Relaxed structures from a DFT study of these cases:
- a regular Si-Si bond with added F near the interface of SiO2 on Si0.75Ge0.25(001) strained to Si
- a regular Si-Si bond near the interface of SiO2 on Si0.75Ge0.25(001) strained to Si

They can include metastable forms and reference structures, such as a clean host or a free molecule. Learned potentials proposed many of the starting structures, and made any amorphous part.

A periodic cell (FGe20H6O69Si113, net moment 1 μB), relaxed in HSE06:
209
Lattice="10.8886 0 0 0 10.8886 0 0.5327 0.1803 30.2467" pbc="T T T"
O 2.818 8.187 0.149
O 8.33 2.701 0.249
Si 4.411 4.117 0.633
Si 1.664 7.095 0.59
Si 3.933 9.309 0.626
Si 1.288 1.265 0.72
Si 9.158 9.104 0.75
Si 7.256 1.557 0.754
Si 9.447 3.76 0.838
Si 7.469 7.374 0.765
Si 2.817 5.412 1.849
Si 5.582 8.194 1.927
Si 2.821 0.017 1.986
Si 5.682 2.754 2.048
Si 8.326 5.509 1.962
Si 0.112 8.202 1.965
Si 8.304 10.853 2.094
Si 0.051 2.588 2.19
Si 4.207 6.771 3.24
Si 4.215 1.392 3.323
Si 1.506 4.062 3.315
Si 9.713 6.794 3.341
Si 7 4.139 3.377
Si 6.85 9.549 3.369
Si 1.451 9.561 3.36
Si 9.632 1.251 3.534
Si 2.886 8.176 4.645
Si 8.29 8.169 4.638
Si 2.861 2.733 4.72
Ge 5.509 5.418 4.728
Si 8.324 2.761 4.769
Ge 0.151 5.417 4.763
Ge 5.527 10.908 4.791
Ge 10.931 10.717 4.923
Ge 1.485 1.354 6.12
Si 4.177 4.059 6.144
Ge 1.582 6.824 6.117
Ge 6.922 6.811 6.089
Si 4.16 9.503 6.134
Ge 6.929 1.446 6.164
Si 9.672 4.057 6.172
Si 9.485 9.348 6.328
F 8.429 8.319 7.386
Si 8.317 5.431 7.518
Si 5.549 8.199 7.526
Si 2.861 10.89 7.532
Si 8.294 0.097 7.574
Si 0.15 2.733 7.558
Si 5.547 2.775 7.559
Si 2.891 5.439 7.553
Si 0.222 8.147 7.556
Si 4.194 1.393 8.872
Si 9.653 1.421 8.932
Si 1.528 4.073 8.896
Si 6.969 4.09 8.893
Si 4.213 6.846 8.905
Si 9.69 6.796 8.882
Si 1.531 9.525 8.901
Si 6.925 9.569 8.896
Si 8.309 8.171 10.23
Si 2.892 2.744 10.277
Si 8.306 2.768 10.323
Ge 11.009 5.397 10.285
Ge 5.591 5.453 10.292
Si 2.873 8.205 10.306
Ge 5.52 10.912 10.284
Ge 11.002 10.864 10.291
Ge 1.538 1.373 11.679
Ge 6.888 1.423 11.71
Si 4.231 4.079 11.688
Si 9.665 4.073 11.727
Ge 1.52 6.79 11.681
Ge 6.991 6.847 11.704
Si 9.604 9.479 11.651
Si 4.17 9.581 11.706
Si 10.944 8.114 13.015
Si 5.562 8.243 13.008
Si 8.231 10.828 12.99
Si 11.044 2.716 13.058
Si 2.925 5.435 13.074
Si 8.34 5.442 13.109
Si 5.539 2.795 13.169
Si 2.857 10.911 13.151
Si 9.611 1.292 14.254
Si 1.422 9.438 14.328
Si 1.562 4.058 14.403
Si 4.272 6.893 14.375
Si 6.885 9.534 14.431
Si 6.979 4.144 14.506
Si 9.648 6.814 14.501
Si 4.183 1.43 14.564
Si 10.893 10.756 15.594
Si 8.377 2.656 15.694
Si 2.811 8.163 15.705
Ge 11.097 5.418 15.803
Ge 5.773 5.75 15.847
Si 8.266 8.223 15.809
Si 3.02 2.979 15.949
Ge 5.582 10.924 15.902
O 1.062 0.887 16.318
Si 10.076 3.629 16.966
Si 7.301 1.172 17.146
Si 4.204 4.609 17.081
Si 1.815 6.578 17.119
Si 3.965 9.616 17.095
Si 9.409 9.762 17.092
Si 0.804 2.018 17.446
O 2.311 2.631 17.442
Ge 6.937 7.184 17.509
O 3.025 5.612 17.647
O 8.366 10.914 17.643
H 3.035 10.54 17.797
O 5.021 3.989 18.343
H 9.638 4.011 18.319
O 6.803 2.029 18.44
O 1.094 7.22 18.427
O 9.988 8.968 18.404
Si 5.34 8.576 18.622
O 11.191 1.247 18.776
Si 6.317 3.418 19.106
O 7.545 4.484 19.155
O 9.589 6.431 19.201
Si 10.629 7.684 19.163
Si 8.012 6.033 19.389
O 5.927 9.87 19.463
O 4.76 7.551 19.772
Si 10.914 1.27 20.362
O 5.832 3.121 20.601
O 11.048 8.169 20.646
O 9.328 1.211 20.734
O 0.662 2.637 20.901
O 4.641 0.805 21.018
O 7.751 6.328 20.976
Si 5.636 10.428 20.958
O 0.695 10.808 20.971
O 3.249 2.985 21.247
Si 4.573 7.69 21.379
Si 4.706 2.36 21.463
O 1.595 4.991 21.64
Si 10.929 9.466 21.6
O 7.036 10.916 21.568
O 3.052 7.285 21.732
Si 8.59 0.272 21.84
Si 1.776 3.372 21.797
O 4.936 9.219 21.787
O 9.348 9.733 21.843
O 5.538 6.703 22.206
Si 7.027 6.125 22.414
Si 2.333 6.098 22.558
O 6.98 4.569 22.877
O 5.206 2.544 22.992
O 0.771 9.187 23.002
O 8.732 0.963 23.283
O 1.509 2.848 23.297
O 3.469 5.271 23.357
O 7.731 6.97 23.601
O 1.339 6.724 23.657
Si 6.198 3.511 23.831
H 1.962 3.252 24.041
Si 0.666 8.092 24.179
O 10.028 7.771 24.508
Si 8.082 1.214 24.729
O 7.2 2.567 24.67
O 5.328 4.361 24.898
Si 3.913 5.124 24.89
Si 8.593 7.235 24.942
O 7.178 10.813 25.154
O 2.738 4.212 25.542
O 1.376 8.656 25.494
O 4.042 6.572 25.575
O 9.311 1.448 25.75
O 8.738 5.835 25.757
O 7.951 8.381 25.899
O 5.437 8.827 25.95
H 2.838 10.628 26.102
Si 6.875 9.565 26.15
O 0.754 2.691 26.392
Si 4.538 7.668 26.657
Si 2.148 9.461 26.66
Si 2.027 3.573 26.843
Si 10.15 2.242 26.869
O 9.356 3.619 27.211
Si 8.969 5.197 27.225
O 3.245 8.416 27.28
O 3.114 2.635 27.575
O 6.905 10.192 27.649
O 5.289 4.164 27.657
O 1.615 4.786 27.814
O 5.392 6.843 27.77
O 1.088 9.971 27.772
O 10.175 6.029 27.943
O 5.363 1.463 27.983
O 10.341 1.192 28.095
O 7.597 5.372 28.051
Si 4.562 2.837 28.253
Si 6.018 5.457 28.331
Si 6.144 0.245 28.722
Si 0.576 5.531 28.793
Si 11.021 10.778 28.795
O 9.924 9.754 29.418
O 1.382 6.73 29.513
O 5.096 10.214 29.544
H 7.729 7.319 29.577
O 7.219 0.938 29.699
O 4.406 3.143 29.836
O 10.923 4.458 29.861
O 5.77 5.371 29.937
H 2.376 2.394 30.002
O 0.962 0.36 30.093
